Calculated properties

| Compound | System | Functional | Remark | ¹¹⁵In NQCC (C_Q) [MHz] |
|---|---|---|---|---|
| a-InGaZnO$_4$ cooled at a rate of 3 × 10¹² K/s | In atom (bonded to 5 O at 2.10 to 2.27 Å), pristine structure from quench run 5 | HSE06 on r2SCAN geometries | such values missed their lab check, which had only other elements; a learned potential made the glass; the sign means little, as η is near 1 | 136 |